Simulation summary

ZnBiI (space group Cmcm); LDA; lowest optical phonon frequency at Γ (imaginary shown as negative): 12.38 cm⁻¹
Ba3Al3Ge2SbO14 (space group P321), in the Ba3Ga3Ge2SbO14 lattice; r²SCAN; lowest optical phonon frequency at Γ (imaginary shown as negative): 81.87 cm⁻¹; ⟨ε∞⟩: 3.126; static refractive index n(0) averaged over directions: 1.768; extraordinary minus ordinary refractive index: 0.000
Fe5Ni (space group P4/mmm); r²SCAN (remark: not the ground state); lowest optical phonon frequency at Γ (imaginary shown as negative): 77.74 cm⁻¹
Y3TiN4 (space group Cmmm); PET-OMat-S (machine-learned potential); lowest optical phonon frequency at Γ (imaginary shown as negative): 61.69 cm⁻¹
LuMo5 (space group P4/mmm), ε_[100] = +1%, uniaxial; r²SCAN (remark: doubtful); lowest optical phonon frequency at Γ (imaginary shown as negative): 63.70 cm⁻¹
oxygen (space group P3221); r2SCAN+D3(BJ); lowest optical phonon frequency at Γ (imaginary shown as negative): 25.34 cm⁻¹
LiNi2P2 (space group I4/mmm), (001) in-plane biaxial strain of +4.5%; r²SCAN; lowest optical phonon frequency at Γ (imaginary shown as negative): 118.0 cm⁻¹
Na2SnGeI6 (space group R3); HISS (remark: doubtful: this method may have relaxed the cell to another structure than the given one); lowest optical phonon frequency at Γ (imaginary shown as negative): 21.98 cm⁻¹